Calculated properties

We ran r2SCAN ΔSCF on r2SCAN+rVV10 geometries on a C atom (in a molecule with no bond to the surface; bonded to 3 H and C; C-C 1.52 Å) of intact adsorbed Zr(NEtMe)4 on α-cristobalite SiO2(101) surface with 4.9 single silanol groups per nm² (adsorbed at a surface density of 0.61 × 10¹⁴ per cm²) (remark: its lab check passed, but had no case like this; at best metastable, as a reacted form is lower) and found that its C 1s binding energy (referenced to the vacuum level of the adsorbate-free surface, calibrated to one measured line) is 290.49 eV.